First-principles data

We ran HSE06 on SrY3Mg4 (space group P4/mmm) and found that its bulk elastic modulus is 36 GPa. We ran MACE-MPA-0 (machine-learned potential) on Cu2HgGeSeTe3 (space group Cm) and found that its bulk elastic modulus is 43 GPa. We ran SevenNet-l3i5 (machine-learned potential) on W6AgSe8 (space group R-3) and found that its bulk elastic modulus is 48 GPa. When Cu9Se8 (space group Fm-3m) is calculated with SevenNet-l3i5 (machine-learned potential), the bulk elastic modulus is 58 GPa. We ran PBEsol on YTi3N4 (space group P63/mmc) and found that its bulk elastic modulus is 258 GPa. We ran LDA on TaNb3C4 (space group Pm-3m) and found that its bulk elastic modulus is 340 GPa. We ran SevenNet-0 (machine-learned potential) on BaRuO4 (space group I41/a) (remark: not the ground state) and found that its bulk elastic modulus is 54 GPa. When MoCrPt6 (space group P4/mmm) is calculated with SevenNet-l3i5 (machine-learned potential), the bulk elastic modulus is 223 GPa.